{"formula": "Cu2 Fe1 Pd4 Pt2", "sg": "Imm2, no. 44", "xc": "EAM (force field)", "cell volume per atom [A^3/atom]": 13.6}
{"formula": "Nb4 Ni3 Pt1", "sg": "Fmm2, no. 42", "xc": "GGA-PBEsol", "E_form [eV per atom]": -0.27}
{"formula": "As4 Co3 La2 Rh1", "sg": "P-4m2, no. 115", "case": "Sc incorporated on the La sublattice, 12.5% Sc doping", "xc": "PBEsol+DMFT", "maximum long-time d-shell magnetic moment in the paramagnetic phase [μB]": 0.613, "instantaneous d-shell moment (maximum over sites) [μB]": 1.514}
{"formula": "Ge1 Pt2 Sr1 Zn1(100) slab", "sg": "I-4m2, no. 119", "case": "thickness t = 4.3 Å", "xc": "HISS", "remark": "doubtful", "work function [eV]": 3.48}
{"formula": "Bi2 Hf1 Mg1 Pt2(110) slab", "sg": "I-42d, no. 122", "case": "thickness t = 6.8 Å", "xc": "HSE06 hybrid DFT", "density of states within about 0.2 eV of the Fermi energy [states/eV per atom]": 0.188}
{"formula": "Co2 Cu1 Ti3(110) slab", "sg": "P4/mmm, no. 123", "case": "thickness t = 8.3 Å", "xc": "r2SCAN meta-GGA", "remark": "doubtful", "density of states within about 0.2 eV of the Fermi energy [states/eV per atom]": 0.781, "maximum local spin moment [μB]": 1.279}
{"formula": "I2 Pd1 Se1(110) slab", "sg": "P-1, no. 2", "case": "thickness t = 10.7 Å", "xc": "r2SCAN meta-GGA", "electron affinity (EA) [eV]": 5.15}
{"formula": "Bi2 Ge3 Te6", "sg": "Cm, no. 8", "case": "Se incorporated on the Te sublattice (site 4 of 6), 1/18 substitution", "xc": "r2SCAN+rVV10", "cell length a [Å]": 7.321, "b [Å]": 4.228, "length of lattice vector c [Å]": 21.66, "average distance from the impurity site to the 6 nearest atoms [Å]": 3.137, "per-atom volume change ΔV/V_0 [%]": -0.812}
{"formula": "As2 Co1 U1(100) slab", "sg": "P4/nmm, no. 129", "case": "thickness t = 3.9 Å", "xc": "LDA+SOC", "remark": "doubtful", "work function [eV]": 4.90}
{"formula": "Cd3 Mg1 O6 Zn2", "sg": "Pm, no. 6", "case": "Fe incorporated on the Zn sublattice (site 1 of 2), 1/4 substitution", "xc": "HSE06 hybrid DFT", "remark": "doubtful: it includes the strain energy of another functional's geometry", "substitutional energy [eV]": 0.06}
{"formula": "Hf2 S5 Se1 Sn1", "sg": "Cm, no. 8", "case": "2D sheet, 2-layer stack", "xc": "HISS", "calculated minimum direct band gap [eV]": 2.404}
{"formula": "plumbic oxide(001) slab", "sg": "Pnma, no. 62", "case": "thickness t = 8.5 Å", "xc": "GGA-PBEsol", "remark": "doubtful: the cells may differ in a second way, such as a distortion that only some of them made, so their differences needn't come from the stated change", "ionization potential (IP) [eV]": 7.99}
{"formula": "Al2S2Se", "sg": "C2/m", "xc": "rVV10", "cell volume per atom [A^3/atom]": 22.1}
{"formula": "Al8 Mo2 Nb1", "sg": "C2/m, no. 12", "xc": "GGA-PBEsol", "remark": "without LO-TO splitting", "highest Γ-point phonon frequency [cm^-1]": 383}
{"formula": "Ag2 Au2 Ga1 Sn7", "sg": "P1, no. 1", "case": "dopants on mutually distant sites", "xc": "MS-B86bl", "density of states within about 0.4 eV of the Fermi energy [states/eV per atom]": 0.412}
{"formula": "Cr8 Ga1 Ta3", "sg": "P3m1, no. 156", "case": "neutral vacancy on the Cr sublattice (site 2 of 4), 36-site supercell", "xc": "GGA-PBEsol", "density of states within about 0.4 eV of the Fermi energy [states/eV per atom]": 0.910}